DFT results

1. amorphous InGaZnO4 of low density (5.53 g/cm³), O atom (bonded to 1 Ga and 2 Zn; 3.65 Å from the defect) at an O vacancy holding one H (charge +1; as H on metal; the missing O was bonded to 1 In and 2 Ga; nearest metals Ga at 1.8 Å, Ga at 1.8 Å, In at 2.2 Å, Zn at 3.4 Å and In at 3.4 Å): r²SCAN (remark: not checked against measurements; a learned potential made the glass; without the cell's charged background, about 0.2 eV higher per unit of positive charge; with the core hole its sign may differ) initial-state O 1s binding-energy shift (relative to its element's mean in the defect-free film) -0.25 eV, initial-state O 1s binding-energy shift (relative to the same atom without the defect) -0.07 eV
2. diamond cubic Si (Fd-3m), Nb on Si's site, charge 0, spin 1/2, about D2d symmetry, nucleus: Si with 4 Si at 2.35 to 2.36 Å, 3.84 Å from the atom with the most spin, mean of 4 alike: HSE (remark: the isotropic part lacks core polarization) isotropic ²⁹Si hyperfine coupling a -1.50 MHz, axial ²⁹Si hyperfine coupling b (A∥ = a + 2b) 0.15 MHz
3. zinc-blende-type AlN alloyed with Zn and Zr at cation fractions of 12.5% and 12.5%, respectively, stress-free, one quasi-random Al36Zn6Zr6N48 cell: HSE06 on r2SCAN+rVV10 geometries (remark: this method missed its lab check) calculated band gap (counting any defect levels) 3.0 eV
4. a-InGaZnO (In:Ga:Zn = 1:1:2), O atom (bonded to 2 In and 1 Zn; 3.57 Å from the defect) at interstitial H (charge +1; as a hydroxyl; nearest metals In at 2.5 Å, In at 2.6 Å, Zn at 2.7 Å, In at 2.8 Å and Zn at 2.8 Å): LAK on r2SCAN geometries (remark: such values missed their lab check; a learned potential made the glass) quadrupole coupling C_Q of ¹⁷O 5.76 MHz
5. clean InAs(110), etch step HBr(g) → Br (on 1 In) + H (on 1 As) (HBr splitting its H-Br bond, starting over In and As), 1.57 nm² cell: r2SCAN+rVV10 (remark: not checked against measurements) adsorption energy before reaction (negative if bound) -0.39 eV, reaction energy (from the separated reactants to the product) -1.43 eV
6. gaseous Al(hfac)(CH3)2, 10 Pa in 100 Pa of N2, hfac: hexafluoroacetylacetonate: unimolecular rate theory on ωB97M-V//PBE0-D3(BJ) (remark: this method missed its lab check on main-group rates; faster routes may be missing) log10 of an upper bound on the total one-step unimolecular decomposition rate in s⁻¹ (100 °C) -17.9, log10 of an upper bound on the total one-step unimolecular decomposition rate in s⁻¹ (200 °C) -10.3, log10 of an upper bound on the total one-step unimolecular decomposition rate in s⁻¹ (300 °C) -5.3, log10 of an upper bound on the total one-step unimolecular decomposition rate in s⁻¹ (400 °C) -1.8, temperature at which an upper bound on the total one-step unimolecular decomposition rate reaches 0.01 s⁻¹ 395 °C
7. gaseous SnBr3I, name: tribromoiodotin: binary-encounter-Bethe (BEB) theory on Hartree-Fock orbitals with an ωB97M-V threshold (remark: not checked against measurements) total electron-impact ionization cross section at 100 eV 18.1 Å², total electron-impact ionization cross section at 200 eV 13.3 Å², total electron-impact ionization cross section at 500 eV 7.37 Å², total electron-impact ionization cross section at 1000 eV 4.36 Å²
8. non-crystalline Ga-Zn oxide of metal composition Ga:Zn = 1:2, O atom (bonded to 1 Ga and 3 Zn; 2.76 Å from the defect) at an O vacancy holding one H (charge -1; as H on metal; the missing O was bonded to 1 Ga and 3 Zn; nearest metals Zn at 1.5 Å, Zn at 1.6 Å, Zn at 1.8 Å, Zn at 2.0 Å and Zn at 3.3 Å): HSE06 on r2SCAN geometries (remark: such values missed their lab check; a learned potential made the glass; metals trap two of the electrons, and in HSE06 such forms are almost never as stable as charge +1) quadrupole coupling C_Q of ¹⁷O -2.07 MHz
9. TaN (P-6m2), unsupported (0001) film with a thickness of 1.3 nm, made, 9 atomic layers, both faces Ta-terminated, 300 K, current along [11-20]: RPBE on rescaled r2SCAN geometries (remark: not checked against measurements; functionals differ widely on its moments) ballistic conductance per width 8.60 G₀/nm, ballistic conductance per cross-sectional area 0.508 ×10¹⁵ S/m², ratio to the bulk's ballistic conductance per area 12.3, ratio to the bulk's conductivity (at the same constant relaxation time) 10.7
10. gaseous IrO(OH), name: hydroxooxoiridium: ωB97X-D3(BJ) shortest Ir-O distance (center to ligand) 1.649 Å, longest Ir-O distance (center to ligand) 1.784 Å, O-Ir-O angle 174 degrees
11. amorphous In-Ga-Zn oxide (In:Ga:Zn = 3:1:2), Ga atom (neighbours O at 1.94, 1.99, 1.99, 2.11 and 2.13 Å; H at 1.71 Å; nearest metal Ga at 2.87 Å; 1.71 Å from the defect) at an O vacancy holding two H (charge 0; as two H on metals; the missing O was bonded to 2 In and 1 Ga; nearest metals In at 1.8 Å, Ga at 2.1 Å, In at 2.4 Å, Ga at 3.1 Å and Zn at 3.4 Å): LAK on r2SCAN geometries (remark: such values missed their lab check; a learned potential made the glass; includes a lasting rearrangement of the glass; the sign means little, as η is near 1) quadrupole coupling C_Q of ⁷¹Ga 9.5 MHz, field-gradient asymmetry η 0.91
12. Zn-doped GaN (P63mc, 2.78% of Ga sites substituted, 1.2×10²¹ cm⁻³), periodic array of neutral dopants, at the undoped r2SCAN lattice: r²SCAN (remark: not checked against measurements) change from spin-orbit coupling in the Fermi level's depth in the band (undoped host with as many holes in rigid bands) 0.002 eV
13. Mo(110) with half a monolayer of O adsorbed at three-fold hollows in a (2×1) pattern, Zn atom (in C2H5Zn; bonded to C, and to 3 Mo of the surface) of reacted ZnEt2 (split into C2H5Zn (on Mo) and C2H5 (on Mo)), coverage 0.89 per nm²: RPBE ΔSCF on r2SCAN+rVV10 geometries (remark: not checked against measurements; other products may be lower) core-level Zn 2p3/2 binding-energy shift (relative to Zn bonded to 2 C in gaseous ZnEt2, after adding the adsorbate-free surface's work function) -1.98 eV
14. NaCl-type Ga0.75Sc0.25N with O substituting 12.5% of the anions, charge-balanced by vacancies on 4.17% of the cation sites, stress-free, one quasi-random Ga34Sc12N42O6 cell: HSE06 on r2SCAN+rVV10 geometries (remark: this method missed its lab check) calculated band gap (counting any defect levels) 2.8 eV
15. c-BN, Si(B), charge +1, no free-carrier scattering, 1e20 defects/cm³: r2SCAN + T-matrix and Boltzmann transport (remark: this method missed its lab check on dopants that give free carriers; the defect's scattering is probably a little low) lattice thermal conductivity at 300 K (free paths limited by boundaries to 20 nm) 58.6 W/(m K), lattice thermal conductivity at 300 K (free paths limited by boundaries to 100 nm) 153 W/(m K), lattice thermal conductivity at 300 K (free paths limited by boundaries to 1000 nm) 312 W/(m K)
16. ordered Hf0.5Zr0.5O2 (P-1), Bi(Hf), an ordered alloy: HSE distance from the Bi atom to its nearest neighbour, O (charge +1) 2.06 Å, displacement of the Bi atom from the lattice site (charge +1) 0.03 Å, distance from the Bi atom to its nearest neighbour, O (charge -1) 2.17 Å, displacement of the Bi atom from the lattice site (charge -1) 0.08 Å